Relaxed structures from a DFT study of interstitial H near the interface of HfO2/SiO2 on Si(110)

They can include metastable forms and reference structures, such as a clean host or a free molecule. Learned potentials proposed many of the starting structures, and made any amorphous part.

A periodic cell (H5Hf34O130Si122, net moment 1 μB), relaxed in HSE06:
291
Lattice="10.8885 0 0 0 11.549 0 -0.6497 0.8591 35.8661" pbc="T T T"
Si 2.414 5.848 0.173
Si 2.563 9.853 0.247
Si 6.78 3.952 0.344
Si 8.034 5.99 0.281
Si 1.192 7.902 0.32
Si 6.727 7.964 0.258
Si 7.916 10.028 0.327
Si 6.516 0.372 0.511
Si 8.123 2.039 0.512
Si 2.603 2.127 0.45
Si 1.126 3.934 0.538
Si 1.249 0.215 0.558
Si 3.947 5.952 2.073
Si 5.323 7.897 2.178
Si 3.911 9.792 2.214
Si 3.953 2.171 2.346
Si 5.373 4.06 2.26
Si 9.353 5.972 2.268
Si 10.737 7.909 2.277
Si 9.344 9.845 2.254
Si 5.2 0.198 2.385
Si 10.781 0.161 2.446
Si 9.454 2.09 2.415
Si 10.71 4.048 2.442
Si 2.612 5.975 4.098
Si 6.658 0.175 4.224
Si 2.559 2.15 4.222
Si 6.677 4.065 4.212
Si 8.026 5.988 4.2
Si 1.222 7.883 4.186
Si 6.634 7.883 4.155
Si 2.59 9.789 4.182
Si 8.012 9.797 4.194
Si 1.267 0.177 4.294
Si 8 2.111 4.25
Si 1.226 4.08 4.296
Si 5.292 0.188 6.122
Si 10.739 0.183 6.148
Si 3.949 2.128 6.102
Si 5.298 4.058 6.112
Si 3.925 5.971 6.082
Si 9.397 5.991 6.113
Si -0.107 7.884 6.119
Si 5.291 7.883 6.086
Si 3.949 9.804 6.112
Si 9.398 9.787 6.11
Si 9.387 2.121 6.167
Si 10.743 4.058 6.212
Si 2.576 2.123 7.992
Si 6.688 4.073 8.006
Si 8.024 5.999 8.004
Si 6.615 7.88 8.018
Si 2.589 9.811 8.048
Si 8.017 9.773 8.02
Si 1.235 11.732 8.025
Si 6.69 11.711 8.003
Si 8.009 2.123 8.084
Si 1.219 4.045 8.144
Si 2.585 5.956 8.055
Si 1.234 7.893 8.054
Si 4.18 2.109 9.665
Si 5.377 4.07 9.933
Si 9.405 5.995 9.898
Si 5.234 7.869 9.94
Si 5.348 11.673 9.898
Si 10.688 11.732 9.853
Si 9.394 2.122 10.004
Si 3.899 5.911 10.029
Si -0.14 7.912 9.961
Si 3.9 9.815 10.016
Si 9.348 9.809 9.96
Si -0.174 4.068 10.065
H 3.141 2.24 10.98
Si 6.835 4.009 11.789
Si 8.065 5.99 11.789
Si 6.678 7.869 11.772
Si 1.034 11.68 11.784
Si 6.658 11.765 11.822
Si 1.226 7.861 11.876
Si 8.01 9.813 11.917
Si 8.092 2.05 11.968
Si 2.516 5.922 11.995
Si 2.502 9.842 11.96
Si 2.062 2.162 12.207
Si 0.896 4.136 12.19
Si 5.332 4.087 13.505
Si 5.121 0.426 13.557
Si 3.783 2.329 13.687
Si 5.352 7.996 13.67
Si 4.073 9.916 13.73
Si -0.211 11.681 13.729
Si 4.049 5.992 13.8
Si 9.197 6.039 13.829
Si -0.112 7.788 13.778
Si 9.429 9.673 13.842
Si 9.175 1.904 14.117
Si 10.332 4.037 14.181
O 1.163 11.794 14.687
H 5.888 0.673 14.781
H 8.178 6.32 14.876
O 6.291 8.335 14.973
O 3.359 2.752 15.249
O 5.662 3.969 15.164
O 0.792 7.818 15.182
O 3.524 5.46 15.302
O 8.693 9.3 15.274
O 8.199 1.48 15.402
O 3.824 9.727 15.356
O 0.197 4.238 15.66
Si 4.17 4.046 15.878
Si 7.221 9.225 15.938
O 6.816 10.792 16.111
Si 1.2 11.51 16.264
O 0.37 10.136 16.452
Si 7.588 0.583 16.631
Si 0.888 8.608 16.577
Si 3.412 9.901 16.885
O 2.65 11.331 16.936
O 0.484 1.156 17.012
Si -0.165 4.5 17.202
O 2.394 8.662 17.164
O 9.368 5.38 17.36
O 7.142 8.494 17.359
O 6.514 1.417 17.535
O 4.143 3.975 17.468
O 8.766 11.651 17.635
O -0.056 7.978 17.694
O 10.396 3.164 18.04
O 1.029 5.248 18
O 4.491 9.911 18.088
Si 0.471 1.936 18.401
Si 8.618 5.759 18.716
O 7.031 5.894 18.655
O 1.929 2.327 18.999
Si 6.51 1.811 19.115
O 8.963 7.334 19.165
Hf 6.839 7.946 19.193
Si 10.467 7.992 19.245
O 7.293 3.179 19.344
Hf 3.651 3.728 19.354
Hf 9.12 11.136 19.488
O -0.105 1.016 19.638
Si 1.225 5.532 19.605
O 4.76 7.914 19.675
Si 4.215 9.49 19.65
O 5.005 2.061 19.763
O 2.81 5.568 19.831
O 7.721 9.633 19.878
O 7.269 0.626 19.971
O 0.561 6.968 20.005
O 10.375 9.438 19.962
O 8.98 4.994 20.094
O 2.731 9.81 20.141
O 0.556 4.358 20.482
O 5.003 4.792 20.523
Hf 6.981 4.56 20.731
O 5.244 10.139 20.709
O 6.689 6.731 21.021
Hf 1.607 1.468 21.07
O 2.994 2.95 21.134
Hf 4.482 6.655 21.431
O 9.034 11.292 21.526
Hf 6.914 10.774 21.595
O 3.166 12.035 21.801
Hf 10.084 4.668 21.931
Hf 4.586 2.104 21.981
O 3.085 7.978 22.034
O 0.715 11.206 21.989
O 6.384 3.065 22.066
O 9.535 7.459 22.106
Hf 2.477 10.004 22.15
Hf 9.986 9.442 22.234
O 8.064 5.036 22.524
O 7.783 9.219 22.594
O 5.651 12.007 22.627
O 9.441 2.89 22.708
O 1.007 2.162 22.821
O 3.388 5.588 22.798
Hf 7.726 7.132 22.817
O 0.94 8.789 22.946
O 0.51 5.559 22.989
O 5.598 7.401 23.11
Hf 10.133 0.886 23.239
Hf 1.773 6.983 23.456
O 3.752 2.899 23.721
Hf 7.569 2.907 23.755
O 3.777 10.023 23.766
O 8.225 0.981 23.878
O 9.787 10.5 23.893
O 5.971 4.685 24.458
Hf 4.006 4.844 24.533
Hf 4.869 8.494 24.628
O 6.273 10.124 24.637
Hf 4.961 11.677 24.578
Hf 1.906 2.302 24.735
O 6.048 1.869 24.807
O 8.326 6.716 24.755
O 3.325 7.115 24.838
O 0.194 1.157 25.008
O 3.125 0.782 25.255
O 2.084 4.282 25.269
O 0.685 6.805 25.362
Hf 8.269 10.536 25.411
O 7.943 3.519 25.652
Hf 7.14 5.445 26.018
O 5.858 7.087 26.003
O 9.673 9.193 25.987
Hf 9.792 7.322 26.118
O 8.899 12.021 26.467
O 4.497 9.229 26.599
O 5.238 11.805 26.637
Hf 6.439 2.344 26.749
O 3.892 5.414 26.654
Hf 1.751 5.68 26.805
O 1.6 2.056 26.884
Hf -0.097 12.076 27.047
O 7.356 9.868 27.086
O 4.407 2.565 27.209
O 8.58 6.134 27.329
Hf 3.247 0.805 27.412
O 6.23 4.272 27.416
O 1.735 10.838 27.374
Hf 4.453 7.338 27.464
O 0.143 4.68 27.572
O 2.441 7.543 27.608
Hf 5.704 10.211 27.919
O -0.129 7.422 27.98
Hf 1.119 9.042 28.27
Hf 4.396 4.191 28.426
O 6.837 1.608 28.506
O -0.423 1.764 28.478
O 2.457 4.561 28.473
O -0.494 10.459 28.479
Hf 1.038 3.052 28.7
O 5.338 8.506 28.938
Hf 9.77 5.68 28.981
O 4.901 6.067 29.033
O 4.284 11.441 29.015
O 2.634 1.841 29.265
O 8.258 4.628 29.733
O 8.064 11.294 29.692
Si 9.533 10.652 29.847
Si 7.321 1.154 29.966
O 0.194 4.346 30.132
O 1.753 8.962 30.071
O 4.691 3.3 30.317
O 9.259 9.185 30.364
Hf 4.109 1.146 30.589
O 8.338 2.199 30.628
O 9.731 6.748 30.645
Hf 5.365 7.23 30.637
O 6.033 0.91 30.9
O -0.436 11.497 30.864
O 7.227 7.584 31.025
Si 8.178 3.747 31.073
Si 8.791 7.914 31.212
O 3.998 8.399 31.384
Si 2.405 8.49 31.491
O 0.439 2.323 31.638
Si 0.058 3.903 31.702
Si 5.203 4.051 31.713
O 4.848 5.598 31.706
O 6.798 3.906 31.883
O 1.805 7.045 31.905
Si -0.2 0.903 32.126
O 9.397 4.084 32.109
O 3.309 11.776 32.123
O 1.112 4.665 32.656
O 1.999 9.518 32.656
O 4.439 3.106 32.811
O 8.991 8.324 32.763
O 9.303 1.107 32.927
Si 2.296 11.027 33.135
O 0.883 11.797 33.109
Si 1.301 6.199 33.174
O -0.164 6.625 33.667
Si 9.593 7.675 34.088
Si 4.37 3.058 34.439
Si 8.979 1.141 34.5
O 2.287 6.41 34.464
O 2.762 10.929 34.695
O 8.169 2.483 34.922
O 2.826 3.062 34.91
O 5.131 4.404 34.947
O 8.441 6.878 34.889
H 5.174 8.793 34.935
O 8.187 11.324 34.885
O 5.053 1.692 34.994
O -0.616 8.827 34.999
O -0.497 1.23 35.236
H -0.472 4.625 35.27

A periodic cell (H5Hf34O130Si122, charge +1), relaxed in HSE06:
291
Lattice="10.8885 0 0 0 11.549 0 -0.6497 0.8591 35.8661" pbc="T T T"
Si 2.4 5.852 0.165
Si 6.717 7.97 0.247
Si 2.548 9.858 0.235
Si 6.768 3.958 0.35
Si 8.023 5.994 0.277
Si 1.178 7.906 0.316
Si 7.903 10.034 0.326
Si 6.503 0.378 0.512
Si 8.11 2.045 0.511
Si 2.588 2.134 0.461
Si 1.112 3.939 0.531
Si 1.239 0.22 0.554
Si 3.931 5.96 2.068
Si 5.309 7.902 2.165
Si 3.895 9.795 2.204
Si 5.355 4.065 2.267
Si 9.343 5.977 2.267
Si 10.725 7.914 2.279
Si 9.333 9.85 2.256
Si 5.182 0.202 2.386
Si 10.771 0.165 2.445
Si 9.447 2.095 2.409
Si 3.937 2.176 2.366
Si 10.699 4.054 2.436
Si 2.598 5.984 4.094
Si 6.623 7.888 4.138
Si 6.647 0.183 4.218
Si 7.988 2.118 4.24
Si 6.665 4.069 4.213
Si 8.011 5.991 4.195
Si 1.196 7.886 4.197
Si 2.57 9.79 4.169
Si 7.997 9.804 4.193
Si 1.255 0.183 4.293
Si 2.547 2.155 4.25
Si 1.218 4.087 4.287
Si 5.285 0.204 6.119
Si 10.722 0.193 6.14
Si 3.937 2.137 6.136
Si 5.291 4.06 6.118
Si 3.917 5.972 6.073
Si 9.37 5.978 6.114
Si 5.285 7.881 6.068
Si 10.742 7.888 6.131
Si 3.951 9.81 6.082
Si 9.368 9.807 6.121
Si 9.378 2.134 6.151
Si 10.736 4.065 6.194
Si 1.219 0.211 8.015
Si 6.67 0.218 8.008
Si 6.637 4.05 8.046
Si 2.581 5.953 8.042
Si 8.01 5.965 8.019
Si 1.22 7.88 8.048
Si 6.647 7.873 7.973
Si 2.539 9.819 7.981
Si 7.989 9.807 8.04
Si 2.576 2.137 8.05
Si 8.024 2.146 8.081
Si 1.203 4.048 8.125
Si 4.123 9.824 9.705
Si 5.328 0.266 9.929
Si 9.411 5.99 9.898
Si 5.305 7.818 9.9
Si 10.687 11.72 9.85
Si 3.879 2.146 10.003
Si 9.402 2.123 10.008
Si 5.31 4.027 9.993
Si 3.899 5.92 10.012
Si -0.149 7.919 9.951
Si 9.341 9.812 9.966
Si -0.159 4.07 10.062
H 3.468 9.837 11.198
Si 2.373 2.183 11.85
Si 6.848 4.018 11.794
Si 8.082 5.994 11.789
Si 6.698 7.879 11.765
Si 1.065 11.789 11.764
Si 6.669 11.757 11.839
Si 1.182 7.814 11.89
Si 8.033 9.816 11.933
Si 8.1 2.053 11.974
Si 2.555 5.935 11.989
Si 1.018 4.076 12.124
Si 2.28 9.847 12.28
Si 5.375 4.098 13.527
Si 5.135 0.435 13.574
Si 3.834 2.35 13.597
Si 5.37 7.997 13.663
Si -0.173 11.729 13.722
Si 4.072 5.997 13.805
Si 9.24 5.979 13.813
Si -0.119 7.76 13.818
Si 4.098 9.922 13.829
Si 9.474 9.687 13.854
Si 9.184 1.908 14.125
Si 10.424 3.989 14.153
O 1.209 11.868 14.663
H 5.89 0.653 14.807
H 8.233 6.176 14.89
O 6.385 8.36 14.893
O 3.29 2.785 15.115
O 5.629 3.953 15.189
O 0.826 7.791 15.188
O 3.508 5.47 15.284
O 8.743 9.346 15.289
O 8.21 1.493 15.402
O 3.982 9.71 15.45
O 0.222 4.228 15.649
Si 4.108 4.028 15.85
Si 7.254 9.242 15.932
O 6.837 10.805 16.095
Si 1.239 11.534 16.238
O 0.429 10.142 16.348
Si 7.603 0.591 16.642
Si 0.92 8.618 16.572
Si 3.452 9.922 16.941
O 2.691 11.35 16.899
O 0.494 1.138 17.013
Si -0.162 4.494 17.193
O 2.42 8.686 17.168
O 9.367 5.37 17.337
O 7.132 8.492 17.332
O 4.044 3.913 17.428
O 6.52 1.418 17.534
O 8.781 11.653 17.632
O -0.05 8.033 17.685
O 10.398 3.151 18.016
O 1.021 5.257 17.983
O 4.508 9.955 18.153
Si 0.465 1.924 18.404
O 7.031 5.895 18.628
Si 8.618 5.757 18.697
O 1.92 2.312 19.002
Si 6.505 1.808 19.12
O 8.966 7.336 19.131
Hf 6.834 7.94 19.185
Si 10.464 8.002 19.237
O 7.297 3.172 19.341
Hf 3.643 3.723 19.357
Hf 9.102 11.133 19.5
O -0.12 1.009 19.636
Si 1.222 5.536 19.591
O 4.761 7.918 19.674
Si 4.216 9.492 19.702
O 5 2.063 19.755
O 2.806 5.564 19.809
O 7.695 9.629 19.874
O 7.251 0.615 19.973
O 0.565 6.977 19.981
O 10.36 9.442 19.962
O 8.978 4.997 20.077
O 2.721 9.813 20.153
O 0.549 4.363 20.464
O 5.005 4.8 20.502
Hf 6.981 4.56 20.724
O 5.225 10.117 20.788
O 6.698 6.736 21.006
Hf 1.603 1.461 21.075
O 2.99 2.952 21.127
Hf 4.491 6.658 21.442
O 9.029 11.291 21.529
Hf 6.911 10.774 21.627
O 3.164 12.04 21.811
Hf 10.084 4.667 21.923
Hf 4.58 2.113 21.991
O 3.091 7.98 22.036
O 0.712 11.205 21.992
O 6.379 3.074 22.061
O 9.543 7.459 22.095
Hf 9.992 9.444 22.241
Hf 2.479 10.007 22.168
O 8.067 5.04 22.51
O 7.795 9.217 22.6
O 5.65 12.022 22.635
O 9.437 2.893 22.706
O 1.004 2.166 22.819
O 3.395 5.585 22.794
Hf 7.737 7.13 22.813
O 0.514 5.555 22.978
O 0.944 8.788 22.954
O 5.609 7.399 23.106
Hf 10.131 0.891 23.246
Hf 1.775 6.979 23.458
O 3.75 2.905 23.721
Hf 7.564 2.909 23.756
O 3.776 10.023 23.78
O 8.218 0.98 23.87
O 9.79 10.505 23.897
O 5.975 4.685 24.455
Hf 4.01 4.852 24.539
Hf 4.878 8.493 24.631
O 6.277 10.127 24.626
Hf 4.958 11.681 24.585
Hf 1.904 2.309 24.738
O 8.332 6.713 24.75
O 6.047 1.873 24.812
O 3.334 7.109 24.833
O 0.191 1.167 25.01
O 3.123 0.79 25.256
O 2.087 4.288 25.27
O 0.689 6.805 25.358
Hf 8.269 10.534 25.416
O 7.946 3.519 25.65
Hf 7.145 5.444 26.018
O 5.861 7.086 26.002
O 9.674 9.192 25.988
Hf 9.796 7.321 26.117
O 8.897 12.023 26.466
O 4.504 9.228 26.597
O 5.236 11.804 26.639
O 3.894 5.417 26.659
Hf 6.442 2.346 26.753
Hf 1.752 5.684 26.811
O 1.599 2.06 26.885
O 7.355 9.868 27.087
Hf -0.099 12.08 27.05
O 4.41 2.565 27.214
O 8.582 6.136 27.329
Hf 3.245 0.808 27.413
O 6.233 4.274 27.416
O 1.733 10.842 27.373
Hf 4.457 7.339 27.466
O 0.143 4.682 27.575
O 2.445 7.548 27.606
Hf 5.704 10.214 27.922
O -0.123 7.419 27.979
Hf 1.12 9.046 28.269
Hf 4.398 4.193 28.428
O 6.835 1.605 28.511
O -0.423 1.766 28.483
O 2.458 4.564 28.477
O -0.494 10.462 28.482
Hf 1.037 3.056 28.699
O 5.334 8.51 28.942
Hf 9.769 5.681 28.982
O 4.904 6.069 29.036
O 4.28 11.441 29.016
O 2.632 1.843 29.265
O 8.256 4.631 29.738
O 8.064 11.295 29.701
Si 9.534 10.653 29.851
Si 7.318 1.154 29.972
O 0.192 4.345 30.137
O 1.753 8.967 30.072
O 4.686 3.301 30.323
O 9.264 9.187 30.37
Hf 4.106 1.146 30.585
O 8.334 2.202 30.635
O 9.732 6.748 30.65
Hf 5.363 7.234 30.638
O 6.029 0.911 30.905
O -0.434 11.497 30.871
O 7.226 7.586 31.026
Si 8.173 3.75 31.077
Si 8.789 7.915 31.21
O 3.995 8.402 31.392
Si 2.403 8.496 31.491
O 0.437 2.325 31.655
Si 0.052 3.905 31.706
Si 5.199 4.057 31.715
O 4.844 5.603 31.711
O 6.793 3.908 31.89
O 1.799 7.052 31.909
Si -0.204 0.905 32.131
O 9.392 4.086 32.116
O 3.299 11.786 32.127
O 1.103 4.669 32.665
O 1.992 9.521 32.658
O 4.43 3.119 32.82
O 8.983 8.322 32.766
O 9.295 1.108 32.93
Si 2.287 11.032 33.131
O 0.871 11.799 33.126
Si 1.298 6.204 33.172
O -0.161 6.635 33.688
Si 9.584 7.676 34.089
Si 4.36 3.067 34.442
Si 8.965 1.149 34.497
O 2.285 6.411 34.468
O 2.756 10.93 34.696
O 8.147 2.489 34.92
O 2.82 3.071 34.931
O 8.434 6.873 34.894
H 5.163 8.799 34.926
O 8.178 11.332 34.894
O 5.04 1.7 35.001
O 5.117 4.413 34.961
O 10.246 8.831 35.014
O -0.519 1.251 35.249
H -0.491 4.62 35.268

A periodic cell (H5Hf34O130Si122, net moment 1 μB), relaxed in HSE06:
291
Lattice="10.8885 0 0 0 11.549 0 -0.6497 0.8591 35.8661" pbc="T T T"
Si 2.394 5.851 0.181
Si 2.544 9.856 0.247
Si 8.017 5.994 0.294
Si 1.171 7.905 0.327
Si 6.711 7.97 0.268
Si 7.9 10.035 0.342
Si 6.761 3.957 0.363
Si 6.497 0.378 0.528
Si 8.105 2.044 0.525
Si 2.586 2.132 0.474
Si 1.108 3.936 0.547
Si 1.233 0.22 0.563
Si 3.922 5.958 2.085
Si 5.301 7.902 2.184
Si 3.886 9.795 2.218
Si 5.346 4.063 2.278
Si 9.338 5.973 2.28
Si 10.719 7.912 2.288
Si 9.327 9.85 2.27
Si 5.177 0.202 2.403
Si 9.438 2.093 2.424
Si 3.927 2.174 2.383
Si 10.767 0.165 2.453
Si 10.694 4.05 2.451
Si 2.59 5.981 4.113
Si 6.638 0.179 4.242
Si 6.655 4.066 4.226
Si 8.005 5.986 4.208
Si 1.188 7.886 4.209
Si 6.619 7.883 4.156
Si 2.563 9.79 4.187
Si 7.989 9.801 4.208
Si 1.243 0.181 4.307
Si 7.978 2.115 4.255
Si 2.538 2.153 4.272
Si 1.205 4.085 4.31
Si 5.278 0.194 6.147
Si 5.285 4.055 6.134
Si 3.913 5.97 6.091
Si 9.35 5.984 6.139
Si 5.283 7.879 6.087
Si 10.731 7.887 6.142
Si 3.945 9.799 6.1
Si 9.356 9.806 6.137
Si 10.707 0.194 6.154
Si 3.932 2.13 6.157
Si 9.361 2.133 6.17
Si 10.72 4.065 6.221
Si 7.979 5.989 8.044
Si 6.596 7.899 8.028
Si 2.562 9.788 8.002
Si 1.223 11.722 8.011
Si 6.648 0.204 8.053
Si 2.578 2.108 8.076
Si 8.005 2.135 8.102
Si 1.211 4.03 8.139
Si 6.635 4.055 8.061
Si 2.575 5.947 8.059
Si 1.217 7.873 8.05
Si 7.978 9.805 8.058
Si 9.413 5.994 9.9
Si 5.216 7.919 9.938
H 2.835 11.285 9.933
Si 10.708 11.714 9.863
Si 5.321 0.241 9.984
Si 3.907 2.144 10.023
Si 9.413 2.113 10.009
Si 5.302 4.05 9.999
Si 3.905 5.952 10.026
Si -0.138 7.913 9.966
Si 9.352 9.812 9.97
Si 3.818 9.963 10.04
Si -0.162 4.067 10.065
Si 2.371 2.156 11.846
Si 6.853 4.028 11.791
Si 8.075 6.008 11.781
Si 6.686 7.894 11.759
Si 1.118 11.719 11.761
Si 1.23 7.844 11.884
Si 8.039 9.82 11.936
Si 6.692 11.773 11.866
Si 8.117 2.069 11.977
Si 2.542 5.927 11.986
Si 2.487 9.819 12.031
Si 1.026 4.057 12.12
Si 5.376 4.096 13.522
Si 5.149 0.431 13.597
Si 3.838 2.343 13.591
Si 5.383 8.002 13.669
Si -0.152 11.724 13.698
Si 4.074 6 13.791
Si 9.259 5.993 13.79
Si -0.092 7.771 13.789
Si 9.49 9.688 13.841
Si 4.099 9.913 13.756
Si 9.209 1.905 14.115
Si 10.432 3.992 14.138
O 1.213 11.882 14.666
H 5.855 0.676 14.856
H 8.268 6.189 14.884
O 6.365 8.331 14.943
O 3.297 2.783 15.119
O 5.637 3.957 15.19
O 0.82 7.775 15.189
O 3.515 5.474 15.282
O 8.747 9.335 15.278
O 8.23 1.486 15.401
O 3.888 9.699 15.385
O 0.231 4.238 15.644
Si 4.114 4.032 15.836
Si 7.268 9.231 15.926
O 6.846 10.792 16.104
Si 1.243 11.529 16.229
O 0.431 10.137 16.344
Si 7.61 0.587 16.625
Si 0.916 8.612 16.558
Si 3.437 9.905 16.897
O 2.687 11.342 16.912
O 0.491 1.12 17.026
Si -0.147 4.499 17.182
O 2.41 8.674 17.177
O 9.385 5.377 17.348
O 7.172 8.496 17.345
O 4.048 3.92 17.424
O 6.528 1.415 17.527
O 8.779 11.653 17.638
O -0.059 8.038 17.681
O 10.413 3.159 18.015
O 1.037 5.256 17.987
O 4.508 9.925 18.108
Si 0.47 1.925 18.398
O 7.043 5.89 18.639
Si 8.632 5.756 18.703
O 1.926 2.312 19.003
Si 6.512 1.805 19.107
O 8.975 7.332 19.151
Hf 6.847 7.941 19.175
Si 10.473 8.006 19.232
O 7.3 3.17 19.34
Hf 3.646 3.718 19.339
Hf 9.113 11.138 19.493
O -0.118 1.022 19.644
Si 1.233 5.542 19.59
O 5.005 2.061 19.748
O 4.769 7.915 19.669
Si 4.219 9.489 19.662
O 2.818 5.568 19.818
O 7.709 9.628 19.88
O 7.259 0.618 19.97
O 0.577 6.984 19.98
O 10.368 9.443 19.967
O 8.985 4.991 20.084
O 2.729 9.806 20.138
O 0.56 4.372 20.469
O 5.009 4.789 20.498
Hf 6.985 4.557 20.72
O 5.23 10.131 20.741
O 6.693 6.727 21.01
Hf 1.606 1.464 21.067
O 2.994 2.95 21.123
Hf 4.486 6.649 21.42
O 9.03 11.291 21.53
Hf 6.91 10.768 21.604
O 3.167 12.035 21.798
Hf 10.087 4.663 21.922
Hf 4.585 2.107 21.975
O 3.088 7.972 22.028
O 0.716 11.204 21.987
O 6.382 3.069 22.061
O 9.538 7.456 22.1
Hf 2.48 10.001 22.147
Hf 9.987 9.439 22.233
O 8.068 5.034 22.514
O 7.788 9.215 22.598
O 5.652 12.013 22.628
O 9.438 2.886 22.701
O 1.005 2.163 22.817
O 3.393 5.582 22.79
Hf 7.729 7.127 22.809
O 0.943 8.785 22.943
O 0.511 5.555 22.982
O 5.601 7.397 23.102
Hf 10.131 0.884 23.236
Hf 1.775 6.98 23.449
O 3.75 2.896 23.716
Hf 7.566 2.905 23.751
O 3.776 10.02 23.765
O 8.223 0.979 23.878
O 9.791 10.5 23.893
O 5.97 4.682 24.453
Hf 4.006 4.843 24.528
Hf 4.872 8.49 24.621
O 6.272 10.124 24.628
Hf 4.957 11.677 24.575
Hf 1.903 2.301 24.732
O 8.325 6.71 24.75
O 6.045 1.869 24.807
O 3.327 7.11 24.831
O 0.191 1.159 25.006
O 3.121 0.781 25.253
O 2.084 4.28 25.265
O 0.684 6.802 25.358
Hf 8.267 10.534 25.407
O 7.941 3.517 25.649
Hf 7.138 5.443 26.014
O 5.856 7.084 25.999
O 9.669 9.188 25.984
Hf 9.79 7.318 26.114
O 8.895 12.017 26.466
O 4.497 9.226 26.592
O 5.234 11.803 26.634
Hf 6.435 2.343 26.748
O 3.889 5.412 26.653
Hf 1.749 5.678 26.802
O 1.596 2.055 26.882
Hf -0.102 12.075 27.046
O 7.351 9.866 27.081
O 4.404 2.563 27.211
O 8.577 6.131 27.326
Hf 3.242 0.803 27.409
O 6.226 4.271 27.413
O 1.728 10.837 27.372
Hf 4.45 7.337 27.46
O 0.14 4.68 27.572
O 2.437 7.542 27.604
Hf 5.701 10.209 27.914
O -0.134 7.42 27.979
Hf 1.112 9.041 28.269
Hf 4.393 4.189 28.427
O 6.83 1.609 28.507
O -0.429 1.765 28.477
O 2.454 4.558 28.472
O -0.499 10.46 28.483
Hf 1.032 3.052 28.699
O 5.329 8.506 28.936
Hf 9.763 5.678 28.981
O 4.897 6.066 29.031
O 4.276 11.438 29.012
O 2.625 1.837 29.264
O 8.251 4.625 29.732
O 8.053 11.29 29.69
Si 9.524 10.652 29.85
Si 7.311 1.152 29.967
O 0.187 4.344 30.135
O 1.742 8.958 30.072
O 4.675 3.297 30.324
O 9.255 9.186 30.372
Hf 4.098 1.142 30.586
O 8.327 2.197 30.631
O 9.72 6.747 30.644
Hf 5.355 7.23 30.635
O 6.022 0.907 30.899
O -0.452 11.502 30.87
O 7.218 7.586 31.021
Si 8.167 3.745 31.073
Si 8.781 7.913 31.213
O 3.984 8.395 31.385
Si 2.392 8.489 31.494
O 0.426 2.323 31.649
Si 0.046 3.904 31.706
Si 5.19 4.051 31.72
O 4.838 5.599 31.705
O 6.785 3.903 31.883
O 1.787 7.048 31.914
Si -0.218 0.905 32.134
O 9.385 4.086 32.109
O 3.292 11.781 32.125
O 1.098 4.667 32.662
O 1.987 9.521 32.654
O 4.426 3.116 32.826
O 8.976 8.317 32.767
O 9.285 1.109 32.936
Si 2.28 11.03 33.136
O 0.865 11.796 33.116
Si 1.285 6.201 33.182
O -0.181 6.623 33.68
Si 9.574 7.672 34.096
Si 8.961 1.148 34.509
Si 4.358 3.066 34.454
O 2.269 6.412 34.473
O 2.745 10.929 34.697
O 8.146 2.489 34.931
O 2.818 3.072 34.939
O 8.419 6.878 34.897
H 5.165 8.797 34.939
O 8.173 11.331 34.903
O 5.039 1.698 35.008
O 5.12 4.412 34.961
O 10.25 8.826 35.008
O -0.513 1.247 35.241
H -0.488 4.621 35.278
